When the etch step (*Ge)2(*GeH)Ge• + CH3F(g) → (*Ge)2(*GeH)GeF + CH3(g) (the dangling bond taking F from CH3F) on H-Ge(100) surface (2×1, 1 H on each dimer atom) (1.28 nm² cell) is calculated with r2SCAN+rVV10, the outward dipole moment of the cell at the TS relative to the unreacted surface is 0.22 e Å, the Hirshfeld charge on the reacting Ge atom at the transition state is 0.11 e, the Hirshfeld charge on the reacting C atom at the transition state is -0.03 e, the Hirshfeld charge on the reacting F atom at the transition state is -0.17 e and the outward dipole difference per cell, μ_final − μ_initial, between the surfaces after and before the step, with any gaseous product desorbed is -0.20 e Å.

We ran r2SCAN+rVV10 on the reaction InCH3(g) → InCH3* (adsorption of a growth species) on bare GaP(110) (1.25 nm² cell) and found that its change in the cell's outward dipole (with the molecule adsorbed, from the slab before adsorption) is 0.24 e Å.